| crystal | symmetry | theory | result |
|---|---|---|---|
| MgGa₂SSe₃ | P1 | HSE06 | average volume per atom 24.9 Å3/atom |
| Hf2Pd3Au4 | C2/m | PET-MAD-S 1.6 (machine-learned potential) | bulk modulus 159 GPa |
| ZrS₂ | R3̄m | HSE06+D3(BJ) | calculated min. direct gap 2.489 eV |
| MgAgZn₂S₄ | Ama2 | HSE06 | average volume per atom 21.4 Å3/atom |